PBE0-D3(BJ)/SMD//B3LYP-D4 run on the aqueous cleavage of the Si-O bond of Si(OSiH3)F2-OSiH3 (a cluster model of SiO2) by F⁻, 2 further explicit waters, etchant at 1 mol/L, associative path (remark: this method missed its lab check; in ωB97M-V/SMD it lies below a neighboring minimum, so is no barrier from that side) finished: ΔG‡ of TS4 (Si–O bond scission) measured from the separated reactants at 25 °C = 33.0 kJ/mol
LC-ωPBE-D3(BJ)/SMD//B3LYP-D4 run on cleavage of the Sn–O bond by H3PO4 in water for the Sn(OH)3-OSn(OH)3 cluster model of SnO2, no further explicit waters, etchant at 1 mol/L, a path on which the metal first binds the new group (remark: this method missed its lab check; in ωB97M-V/SMD it lies below a neighboring minimum, so is no barrier from that side; includes the metal's uptake of water; the metal may hold too few waters; forms with a further bridge, which can be much lower, were left out) finished: ΔG‡ of TS4 (Sn–O bond scission) measured from the separated reactants at 25 °C = -14.8 kJ/mol
ωB97M-V/SMD//B3LYP-D4 run on acetic acid-assisted hydrolysis of the Si-N bond of Si(NHSiH3)2F-NHSiH3 (a cluster model of silicon nitride) in aqueous solution, 3 further explicit waters, etchant at 1 mol/L, associative path (remark: this method missed its lab check) finished: ΔG‡ of TS4 (Si–N bond scission) measured from the separated reactants at 25 °C = 13.8 kJ/mol, ΔGPC relative to isolated reactants (T = 25 °C) = -3.7 kJ/mol
DLPNO-CCSD(T)/CBS//B3LYP-D4 plus ωB97M-V/SMD solvation run on neutral Si–O bond hydrolysis in SiF3–OSi(OH)3 (SiO2 cluster model) in water, 1 further explicit water, in pure water, associative path (remark: this method missed its lab check) finished: ΔG‡ of TS4 (Si–O bond scission) measured from the separated reactants at 25 °C = 46.3 kJ/mol, ΔGPC relative to isolated reactants (T = 25 °C) = 31.8 kJ/mol
LC-ωPBE-D3(BJ)/SMD//B3LYP-D4 run on HF2⁻-mediated scission of the Si–Sb bond in SiF3–SbH2 in water (Si:Sb cluster model), 3 further explicit waters, etchant at 1 mol/L, associative path (remark: this method missed its lab check) finished: relative Gibbs energy of TS4 (hydrogen transfer, 25 °C, separated reactants taken as zero) = -2.5 kJ/mol, ΔGPC relative to isolated reactants (T = 25 °C) = -112.9 kJ/mol
LC-ωPBE-D3(BJ)/SMD//B3LYP-D4 run on breaking of the Si-O bond in a cluster model of SiO2, SiF3-OSi(OH)3, on reaction with OH⁻ in the aqueous phase, 6 further explicit waters, etchant at 1 mol/L, associative path (remark: this method missed its lab check; in ωB97M-V/SMD it lies below a neighboring minimum, so is no barrier from that side) finished: ΔG_TS4 relative to the sum of the isolated reactants (transfer of 2 H, T = 25 °C) = -40.0 kJ/mol, relative Gibbs energy of TS5 (H transfer, 25 °C, separated reactants = 0) = -39.1 kJ/mol
LC-ωPBE-D3(BJ)/SMD//B3LYP-D4 run on aqueous reaction Si(NH2)2F-NHSiH3 + H3PO4 + H3O⁺ (Si–N cleavage, silicon nitride cluster model), 3 further explicit waters, etchant at 1 mol/L, its parts already together, associative path (remark: this method missed its lab check) finished: relative Gibbs energy of TS4 (hydrogen transfer, 25 °C, separated reactants taken as zero) = -87.8 kJ/mol, Gibbs free energy of TS6 (Si-N bond cleavage) relative to the separated reactants at 25 °C = -85.3 kJ/mol
ωB97M-V/C-PCM//B3LYP-D4 run on the aqueous cleavage of the Zr-O bond of ZrF3-OSi(OH)3 (a cluster model of a silicate of Zr) by HF with H3O⁺, 3 further explicit waters, etchant at 1 mol/L, its parts already together, a path on which the metal first binds the new group (remark: this method missed its lab check; includes the metal's uptake of water; the metal may hold too few waters; forms with a further bridge, which can be much lower, were left out) finished: ΔG‡ of TS4 (Zr–O bond scission) measured from the separated reactants at 25 °C = -86.8 kJ/mol, ΔGPC relative to isolated reactants (T = 25 °C) = -88.0 kJ/mol
ωB97M-V/C-PCM//B3LYP-D4 run on reaction of the F⁻ anion with the silicon nitride model compound SiF3-N(SiH3)2 to break the Si–N bond under aqueous conditions, 6 further explicit waters, etchant at 1 mol/L, associative path (remark: this method missed its lab check) finished: ΔG‡ of TS4 (Si–N bond scission) measured from the separated reactants at 25 °C = -35.2 kJ/mol, ΔGPC relative to isolated reactants (T = 25 °C) = -62.3 kJ/mol
LC-ωPBE-D3(BJ)/SMD//B3LYP-D4 run on cleavage of the Si–O bond by H3PO4 in water for the SiF3-OSiH3 cluster model of SiO2, 4 further explicit waters, etchant at 1 mol/L, associative path (remark: this method missed its lab check) finished: relative Gibbs energy of TS4 (hydrogen transfer, 25 °C, separated reactants taken as zero) = 23.9 kJ/mol, ΔG for forming the fourth intermediate, an adduct, from the isolated reactants at 25 °C = 13.5 kJ/mol, ΔG(TS5, Si-O breaking) at 25 °C relative to separated reactants = 38.4 kJ/mol, ΔGPC relative to isolated reactants (T = 25 °C) = 26.0 kJ/mol
PBE0-D3(BJ)/SMD//B3LYP-D4 run on the aqueous cleavage of the Ti-N bond of Ti(OOH)(OH)2-NHTi(OH)3 (a cluster model of titanium nitride in peroxide) by H2O2 (keeping its O-O bond), 3 further explicit waters, etchant at 1 mol/L, a path on which the metal first binds the new group (remark: this method missed its lab check; the vibrations don't confirm a saddle; includes the metal's uptake of water; the metal may hold too few waters; forms with a further bridge, which can be much lower, were left out) finished: ΔG‡ of TS4 (Ti–N bond scission) measured from the separated reactants at 25 °C = 2.6 kJ/mol
PBE0-D3(BJ)/SMD//B3LYP-D4 run on Si–O bond cleavage in SiF3-OSn(OH)3 (tin silicate cluster model) by H3PO4 in aqueous solution, 3 further explicit waters, etchant at 1 mol/L, associative path (remark: this method missed its lab check; in ωB97M-V/SMD it lies below a neighboring minimum, so is no barrier from that side; includes the metal's uptake of water; the metal may hold too few waters; forms with a further bridge, which can be much lower, were left out) finished: relative Gibbs energy of TS4 (hydrogen transfer, 25 °C, separated reactants taken as zero) = -28.4 kJ/mol